Calculated properties

## TaSbAs [No. 12]
DFT-r2SCAN results
density: 10.12 g cm⁻³
energy above the convex hull of competing phases: 138 meV per atom
crystal binding energy relative to isolated atoms: 4.74 eV/atom
D(EF): 0.05 per eV per atom

## LuFe6Ga6 [No. 71]
DFT-r2SCAN results
bulk modulus B: 134 GPa

## VTeF [No. 65]
r2SCAN+rVV10 results
maximum local magnetic moment: 2.18 μB
saturation magnetisation μ_0M_s: 0.00 T
Fermi-level spin polarization magnitude: 0.00 %
energy by which FM order is favored over the best competing order: -55 meV per magnetic atom

## CsV2As2 [I4/mmm]
DFT-r2SCAN results
magnetic moment: 0.00 μB per atom

## Cs3Ag3Bi2 [No. 166]
DFT-r2SCAN results
enthalpy of formation: -0.35 eV/atom

## B20-type MnGe, double counting: fixed, bands: r2scan, kelvin: 600
r2SCAN+DMFT at 600 K with a fixed double counting results
percentage of magnetic-ion-derived states at the poorer edge of the DMFT gap Eg, reported as 0 if Eg is zero or set by a wide band: 0.00 %

## InAlTe3 [No. 9]
DFT-r2SCAN results
shear modulus G: 14 GPa
elastic modulus: 36 GPa

## BaV4TlAs4 [No. 123]
DFT-r2SCAN results
maximum local magnetic moment: 1.29 μB
saturation magnetisation μ_0M_s: 0.00 T
Fermi-level spin polarization magnitude: 0.00 %
energy by which FM order is favored over the best competing order: -99 meV per magnetic atom